Q: What does r2SCAN meta-GGA give for PtNiCuAl$_{2}$ (space group #8)?
A: The unit cell dimension a is 7.034 Å, the b-axis lattice constant is 4.058 Å, the c lattice constant is 5.034 Å, the density ρ is 8.582 g/cc, the mean distance to the closest neighbouring atom is 2.445 Å and the mean Ni–neighbor distance (11 nearest neighbors) is 2.579 Å.

Q: What does HISS give for AlGe$_{2}$Sb (space group #122)?
A: The atomic volume is 26 A^3/atom.